CCSD(T)//ωB97X-D3(BJ) run on I-atom loss on electron ionization of gaseous ZnFI (products: ZnF⁺ + I + 2 e⁻) (remark: not checked against measurements) finished: thermochemical onset at 0 K = 12.61 eV
r²SCAN+rVV10 run on isolated Ir atom on Ru(0001) precovered with 1 ML of fcc-site H, reacted surface configurations included (remark: this method missed its lab check; it reacts with the surface, and a lower structure may well be missing) finished: adsorption energy relative to the isolated gas-phase atom (positive = exothermic) = 5.55 eV
RPBE run on elemental iron in #229, N interstitial, FM, lowest-energy site, N coordinated by 6 Fe finished: d_min(N-Fe) = 1.77 Å, distance from N to the nearest ideal Fe lattice site = 1.43 Å
r²SCAN-D4//PBE0-D3(BJ) run on gas-phase reaction SiH3(NMe2) → SiH2(NMe2) + H finished: DH_298 (bond dissociation enthalpy) = 351.1 kJ mol⁻¹
scalar-relativistic PBE0 run on isolated system of one neutral magnesium atom and one neutral calcium atom, lowest electronic state found, relative to the separated-atom limit (remark: not checked against measurements) finished: interatomic potential energy U(r) at r = 0.9 Å = 103.7 eV, interatomic potential energy U(r) at r = 1 Å = 73.95 eV, interatomic potential energy U(r) at r = 1.1 Å = 51.99 eV, interatomic potential energy U(r) at r = 1.2 Å = 36.09 eV, interatomic potential energy U(r) at r = 1.3 Å = 25.20 eV, interatomic potential energy U(r) at r = 1.4 Å = 17.99 eV
ωB97M-V//ωB97X-D3(BJ) run on gas-phase dissociative ionization e⁻ + TiEtCl2 → TiEtCl + Cl⁺ + 2 e⁻ (remark: not checked against measurements) finished: thermochemical onset at 0 K = 17.76 eV
r²SCAN+rVV10 run on freestanding (0001)-oriented α-Al2O3 (corundum structure, R-3c) film 8 cation layers thick, Miller indices referred to a 4.8 × 4.8 × 13.0 Å cell, 1 HCl adsorbed per 20 Å² surface cell on each side (remark: not checked against measurements) finished: surface energy per unit area (mean of both faces, relative to the crystal and free HCl at 0 K) = 0.45 J m-2, energy above the bulk α polymorph (corundum, R-3c) plus free HCl at 0 K = 67.9 meV per cation, mean HCl uptake energy per molecule, relative to the adsorbate-free film (negative if downhill) = -2.080 eV
scalar-relativistic r²SCAN run on an isolated pair of neutral Co and I atoms, lowest electronic state found, positive if the I end is positive finished: dipole moment μ at an interatomic distance of 0.7 Å = -0.11 D, dipole moment μ at an interatomic distance of 0.8 Å = 1.28 D, dipole moment μ at an interatomic distance of 0.9 Å = -0.33 D, dipole moment μ at an interatomic distance of 1 Å = -0.89 D, dipole moment μ at an interatomic distance of 1.1 Å = -0.42 D, dipole moment μ at an interatomic distance of 1.2 Å = 0.09 D
ωB97M-V/C-PCM//B3LYP-D4 run on attack by H3PO4(aq) on the SiON model cluster Si(NHSiH3)2(OH)-OSiH3 with rupture of the Si–O bond, explicit solvation by 3 further H2O, 1 mol dm⁻³ etchant, by an associative mechanism (remark: this method missed its lab check) finished: relative Gibbs energy of intermediate 3 (adduct, 25 °C, separated reactants = 0) = 27.7 kJ mol⁻¹, Gibbs free energy of the fourth transition state (2 H transfers) relative to the separated reactants at 25 °C = 34.6 kJ mol⁻¹, free energy of the adduct INT4 relative to the isolated reactants at 25 °C = 7.2 kJ mol⁻¹, Gibbs energy of the fifth transition state relative to the separated reactants (Si-O breaks and H transfer, 25 °C) = 71.6 kJ/mol, Gibbs free energy of the product complex relative to the separated reactants at 25 °C = 41.9 kJ mol⁻¹
HSE06 hybrid DFT run on β-gallium sesquioxide, substitutional Cr impurity at the Ga site, charge +2, spin 1/2, on the Ga site with 4 O at a mean 1.84 Å, about Cs symmetry, nucleus: O with 1 Cr at 1.69 Å and 1 Ga at 2.14 Å, 1.69 Å from the atom with the most spin (remark: the sign means little, as η is near 1) finished: ¹⁷O CQ = 2.66 MHz, quadrupole asymmetry parameter = 0.99
r²SCAN+rVV10 run on Zr(NEtMe)4 adsorbed on bare Cu(111), molecular adsorbate, areal density 0.67 nm⁻² (remark: this method missed its lab check) finished: adsorption energy (negative if bound) = -2.05 eV
r2SCAN meta-GGA run on amorphous In-Ga mixed oxide with a molar In-to-Ga ratio of 1:2, In atom (with a share of the trapped electrons; neighbours O at 2.12, 2.15, 2.18 and 2.62 Å; nearest metal In at 2.72 Å; 2.85 Å from the defect) at interstitial H (charge -1; as a hydroxyl; nearest metals Ga at 2.4 Å, In at 2.5 Å, In at 2.8 Å, Ga at 2.9 Å and Ga at 3.0 Å) (remark: such values missed their lab check, which had only other elements; a learned potential made the glass; it may ionize in a larger cell; metals trap two of the electrons, and in HSE06 such forms are almost never as stable as charge +1) finished: nuclear quadrupole interaction constant C_Q(¹¹⁵In) = -272 MHz, η (EFG) = 0.43
r2SCAN meta-GGA run on boron at the coherent heterophase boundary joining the (111) plane of iridium to the (0001) plane of ruthenium, 1 solute per 0.77 nm², 1:1 surface unit cell match, twist angle 0°, Ru strain 0.5% and 0.5% (remark: not checked against measurements; an idealized interface, with no sites tried inside the Ru; the conductor would break within itself first) finished: free-surface segregation energy from an interstitial site in bulk Ir (negative if bound) (solute on the Ru fracture surface) = -1.08 eV
r²SCAN-D4/SMD//B3LYP-D4 run on Si-Si oxidation step for Si in HCl/H2O2/H2O solution (cluster model: Si(OH)3-SiH3), 3 more explicit waters, c(etchant) = 1 mol/L, etchant preassembled, oxidation in multiple steps (remark: this method missed its lab check) finished: activation free energy at 25 °C (largest rise from the reactants or any earlier minimum) = 58.2 kJ mol⁻¹, lg(k/s⁻¹) per bond from Eyring theory at 25 °C and c(preassociated etchant) = 1 mol/L = 2.6
r²SCAN+rVV10 run on P42/nmc tetragonal ZrO2, Ba on 6.25% of cation sites, compensating O vacancies on 3.12% of O sites, film constrained in plane to the (001) net of the polar phase, biaxially strained by 0%, own lowest-energy orientation, alloy modeled by one Zr30Ba2O62 SQS (remark: the tetragonal cell is distorted, and is tetragonal only on average) finished: mean Z* of Ba = 2.80 e, mean Z* of Zr = 5.39 e, mean Z* of O = -2.70 e
rev-vdW-DF2 run on CO2 adsorbed on Al/Ni-terminated NiAl(110) precovered with 8.5 CO per nm², 0.94 nm² cell finished: O–C bond length in the adsorbate = 1.17 Å